Calculated properties

Within rev-vdW-DF2//r2SCAN+rVV10, the reaction [C5H7O2]* + HfCp2Cl2 → Cl* + [C5H7O2]Hf(C5H5)2Cl* (HfCp2Cl2 = dichlorobis(cyclopentadienyl)hafnium) at a full inhibitor layer of acetylacetone (enol) (bound by Hacac → C5H7O2* + ½ H2; 2.5 per nm²) on bare ruthenium(0001) (cell footprint 1.57 nm²) (remark: not checked against measurements) is found to have an energy change of reaction from isolated reactants to adsorbed products of -1.05 eV.
An O atom (neighbours Zn at 1.95 Å (which has 4 O), In at 2.04 Å (5 O), In at 2.08 Å (5 O); 3.53 Å from the defect) at an O vacancy holding one H (charge -1; as H on metal; the missing O was bonded to 1 In, 1 Ga and 2 Zn; nearest metals Zn at 1.9 Å, Ga at 1.9 Å, Zn at 2.4 Å, In at 3.2 Å and Ga at 3.4 Å) in amorphous In-Ga-Zn oxide (In:Ga:Zn = 3:1:2) was studied in LAK on r2SCAN geometries (remark: such values missed their lab check; a learned potential made the glass; it may ionize in a larger cell; metals trap two of the electrons, and in HSE06 such forms are almost never as stable as charge +1), where its ¹⁷O quadrupolar coupling constant C_Q equals 5.00 MHz and its asymmetry parameter of the nuclear quadrupole interaction equals 0.16.